We ran HSE06-D3(BJ)//r2SCAN+rVV10 on the etch step (*Ge)(*GeH)2GeH + H2O(g) → (*GeH)2GeH(OH) + *GeH (H2O breaking the Ge-Ge back bond) on Ge(110) with a single hydrogen atom chemisorbed on each first-layer germanium atom (1.36 nm² slab model) (remark: its k-points omit Γ, so the gap may be too wide; the saddle covers only a later part of the step) and found that its calculated thin-slab band gap including surface states at the transition state is 2.23 eV.